Calculated properties

With DFT-PBEsol, we obtain for Ruddlesden–Popper Li2SrNb2O7 (Cmcm, #63) (-1.5% strain along the [010] axis, no transverse cell relaxation) a computed lowest direct bandgap of 1.797 eV. With DFT-PBEsol, we obtain for L10 NiFe a unit-cell parameter a of 2.468 angstrom, a length of lattice vector c of 3.534 angstrom, a ρ_calc of 8.835 g/cm³ and an avg. NN distance r_NN of 2.468 angstrom. In the lab, it shows a = 2.533, c = 3.582 Å (tetrataenite, tetraauricupride type, primitive tetragonal cell, Z=1). In the lab, NiFe (tetrataenite, P4/mmm) shows a density of 8.28 g/cm³.